{"compound": "Si₀.₅Ge₀.₅(001) 2×1 surface under H coverage", "system": "reaction H* + H* → H2(g) (recombinative desorption) at the two atoms of one dimer (Si-H and Si-H), A = 2.46 nm² per surface cell", "method": "ωB97M-V//r2SCAN+rVV10 with a CCSD(T) cluster correction", "remark": "not checked against measurements; one random arrangement of the alloy", "E_rxn to fully separated products [eV]": 2.22, "reaction energy, final state = products on the surface before desorption [eV]": 2.17, "desorption energy E_des (gaseous product) [eV]": 0.05}
{"compound": "dissociation of adsorbed CH₂NH₂ into adsorbed CH₂NH and H on Si/Ti-terminated C54 TiSi₂(131) (a < b < c setting)", "method": "optB88-vdW//rev-vdW-DF2", "remark": "not checked against measurements", "surface reaction energy ΔE, each adsorbate in its own cell [eV]": -0.10}
{"compound": "methylated a-SiO₂ (SiOCH model) with 2.8 Si-CH₃ and 1.4 OH per nm²", "system": "reaction Ru(C6H6)(chd) → Ru(C6H6)* + chd (with further changes of bonds; Ru(C6H6)(chd) = (benzene)(1,3-cyclohexadiene)ruthenium), A = 1.45 nm² per cell", "method": "rev-vdW-DF2//r2SCAN+rVV10", "remark": "not checked against measurements; one patch of a glass that a learned potential made; other bonds change too; the slab may have a lower form", "E(separated products) − E(separated reactants) [eV]": 1.43}
{"compound": "vitreous Hf₂Si₂O₅N₂", "system": "reaction Hf-O + H2O → Hf-OH + H-O of one molecule with one Hf-O bond, at one 1.89 Å bond picked as typical, with the attacked Hf bonded to 3 O and 2 N, and the leaving O to 1 Si and 1 Hf at an angle of 157° to the bond", "method": "rev-vdW-DF2 on r2SCAN+rVV10 geometries", "remark": "the same calculation in r2SCAN+rVV10 missed its lab check on reaction energies; a learned potential made the glass; the search is unsure in glasses with a metal; the attacked bond doesn't fully break", "E(product) − E(empty glass) − E(free molecule) [eV]": 0.51}
{"compound": "CH₃C(C)CH₃ + O → CH₃C(C)CH₂ + OH reaction with all species adsorbed on Mo(110)", "method": "rev-vdW-DF2", "remark": "not checked against measurements", "surface reaction energy ΔE, each adsorbate in its own cell [eV]": 0.42}
{"compound": "the reaction Sc(cyclo[CCHCHCHCH])* → Sc* + cyclo[CCHCHCHCH]* on Al/Sc-terminated Al3Sc(111) precovered with 13.8 Al per nm²", "system": "1.16 nm² cell", "method": "r2SCAN+rVV10//rev-vdW-DF2", "remark": "this method puts whole depositions too far uphill; the surface itself rearranges", "surface reaction energy ΔE, each adsorbate in its own cell [eV]": 2.16}
{"compound": "the reaction CF3C(O)CC(CF3)O* → CF2C(O)CC(CF3)O* + F* on Cu(111)", "method": "r2SCAN+rVV10//rev-vdW-DF2", "remark": "not checked against measurements", "surface reaction energy ΔE, each adsorbate in its own cell [eV]": 0.36}
{"compound": "clean (110) surface of tungsten", "system": "reaction CF3C2H4SH → C3H4F3S* + H* (by S-H scission), A = 1.13 nm² per cell", "method": "optB88-vdW//r2SCAN+rVV10", "remark": "not checked against measurements", "ΔE_rxn (separated reactants → adsorbed products) [eV]": -3.04}
{"compound": "the reaction AlH2F* → AlH2* + F* on Rh(111)", "method": "rev-vdW-DF2", "remark": "this method puts whole depositions too far uphill; a bond is so stretched that an adsorbate may be little more than its pieces", "surface reaction energy ΔE, each adsorbate in its own cell [eV]": 2.23}
{"compound": "CH₂OH* → HCHO* + H* on Ir(211)", "method": "rev-vdW-DF2", "remark": "not checked against measurements", "surface reaction energy ΔE, each adsorbate in its own cell [eV]": -0.47}
{"compound": "Cl-covered Si(110)", "system": "reaction BH3(g) + Cl* → BH2* + HCl(g) (exchange with a surface group; the two bonds swap partners) at a surface Si atom, A = 1.25 nm² per surface cell", "method": "r2SCAN+rVV10", "remark": "not checked against measurements; includes the strain of a crowded layer", "E(separated products) − E(separated reactants) [eV]": 0.34}
{"compound": "breakdown of CCHCCHCO already adsorbed on ruthenium (0001) into CHCCHC* and CO*", "method": "rev-vdW-DF2", "remark": "not checked against measurements", "surface reaction energy ΔE, each adsorbate in its own cell [eV]": -0.39}